First-principles data

Q: What does r2SCAN meta-GGA give for substitutional N on the O site (N_O) in zircon-type ZrSiO4?
A: The Bader charge of the N atom in charge state +5 is 0.64 e, the Bader charge of the N atom in charge state +4 is 0.41 e, the Bader charge of the N atom in charge state 0 is -1.45 e and the Bader charge of the N atom in charge state -1 is -1.94 e.

Task: estimate the HSE06 hybrid DFT result for an Al–H defect pair (Al_Hf–H_i) in hafnium zirconium oxide (HfZrO4) (Pc) (polar orthorhombic phase, Hf and Zr in alternate (001) planes, charge +1, spin 1/2, about C1 symmetry, nucleus: Al with 6 O at 1.86 to 2.14 Å and 1 H at 2.13 Å, part of the defect, 2.14 Å from the atom with the most spin) (remark: a lower, rearranged state exists).
Answer: ²⁷Al quadrupolar coupling constant 4.50 MHz, asymmetry parameter of the electric-field-gradient (EFG) tensor 0.66, net spin within the atom's Voronoi cell -0.005 electrons, atomic s spin population ρs (PAW sphere) -0.002 electrons, p-orbital spin population in the atom's PAW sphere -0.002 electrons and integrated d spin density inside the atomic PAW sphere -0.001 electrons